DFT (PBEsol) gives Li₆NO₅I [F4̄3m] a formation energy of -1.45 eV/atom.

DFT (PBEsol) gives Li₂CuSbS₄ [I4̄] a hole mass (harmonic mean over directions) of 0.655 m_e, a shear modulus (Hill average) of 17.00 GPa, a Young's modulus (Hill average) of 44.86 GPa, a highest zone-centre vibration of the computed cell of 386.8 cm⁻¹, an energy of mixing from Cu3SbS4 and Li3SbS4 in the I-42m structure of 1.141 meV/atom and a Poisson's ratio (Hill average) of 0.320.

SevenNet-l3i5 (machine-learned potential) predicts that Al4NAs3 [Amm2] has a volume of 19.5 Å³/atom.

hybrid DFT (HSE06) predicts that ordered Sn₀.₁₂₅Ge₀.₁₂₅Si₀.₇₅ [Pm] (remark: doubtful: it includes the strain energy of another functional's geometry) has an energy of mixing from GeSi3 and SnSi3 in the Pmm2 structure of 11.00 meV/atom.

vdW-DF2 gives Ba₃Fe₂PbO₉ [P3̄m1] (remark: not the ground state) a density of states within about 0.4 eV of the Fermi level of 0.229 states/eV per atom, a spin polarisation near the Fermi level of -12.50 % and a largest spin moment on one atom of 3.078 μB.

DFT (r2SCAN) predicts that MgY₃N [Pm3̄m] (-1.5% biaxial strain in the (001) plane) has a lowest optical phonon at the zone centre (negative if imaginary) of 117.4 cm⁻¹.

MACE-MPA-0 (machine-learned potential) predicts that nickel disilicide [Fm3̄m] (+3.6% biaxial strain in the (111) plane, other dimensions held) has an energy relative to the unstrained cell of 33.29 meV/atom and a mean in-plane stress, positive in tension of 9.971 GPa.

HISS predicts that TiCoAl [I4mm] (-1% uniaxial strain along [001]) has a calculated band gap of 0.00 eV.